DFT results

crystal, method, remark, surface energy [J/m²], measured
14H-SiC(11-21) slab, r²SCAN, may be polar, 3.3, "SiC (hexagonal, P63mc): mean surface energy = 3 J/m²"